Calculated properties

DFT (PBE) gives monoclinic Al3 As1 Bi2 Ga3 Sb3 (#8) (at 4.5 GPa) a hole conductivity effective mass (directional harmonic mean) of 0.089 m_e.
DFT (PBE) predicts that Ru3Rh (P-6m2) (-1.5% biaxial strain in the (0001) plane) has a minimum optical phonon frequency ω_min at the Γ point (imaginary modes negative) of 122.1 cm-1.